* hexagonal BN, Be_B–C_N pair, at the measured lattice, charge +1, spin 1/2, about Cs symmetry, nucleus: Be with 3 N at 1.67 to 1.88 Å and 1 C at 1.75 Å, part of the defect, 1.67 Å from the atom with the most spin: r2SCAN on HSE06 geometries A_iso(⁹Be) 4.30 MHz, dipolar hyperfine coupling constant T of ⁹Be (A∥ = a_iso + 2T) 0.37 MHz, CQ(⁹Be) 0.37 MHz, net unpaired spin inside the atomic Voronoi polyhedron 0.025 electrons
* β-Ga2O3 in #12, Al_Ga–Be_Ga pair, charge +1, spin 1, on the Ga site with 4 O at a mean 1.84 Å and the Ga site with 6 O at a mean 2.00 Å, about C1 symmetry, nucleus: Be with 4 O at 1.59 to 1.80 Å, part of the defect, 1.8 Å from the atom with the most spin: r2SCAN on HSE06 geometries A_iso(⁹Be) 3.31 MHz, dipolar hyperfine coupling constant T of ⁹Be (A∥ = a_iso + 2T) 0.53 MHz, CQ(⁹Be) -0.86 MHz, net unpaired spin inside the atomic Voronoi polyhedron -0.016 electrons
* 4H-SiC in P63mc, Be on Si's site next to N on C's site, 4H polytype, charge 0, spin 1/2, on the hexagonal site of C and the hexagonal site of Si, about Cs symmetry, nucleus: Be with 2 C at 1.81 to 1.82 Å and 1 N at 1.89 Å, part of the defect, 2.22 Å from the atom with the most spin: PBEsol on HSE06 geometries A_iso(⁹Be) 0.96 MHz, dipolar hyperfine coupling constant T of ⁹Be (A∥ = a_iso + 2T) -1.18 MHz, net unpaired spin inside the atomic Voronoi polyhedron 0.055 electrons
* wurtzite GaN in P63mc, Mn on Ga's site next to interstitial Be, charge +1, spin 5/2, about Cs symmetry, nucleus: Be with 3 N at 1.66 to 1.72 Å, 4 Ga at 2.27 to 2.61 Å and 1 Mn at 2.28 Å, part of the defect, 2.28 Å from the atom with the most spin: PBEsol on HSE06 geometries A_iso(⁹Be) 0.33 MHz, dipolar hyperfine coupling constant T of ⁹Be (A∥ = a_iso + 2T) -0.78 MHz, CQ(⁹Be) 1.69 MHz, net unpaired spin inside the atomic Voronoi polyhedron 0.034 electrons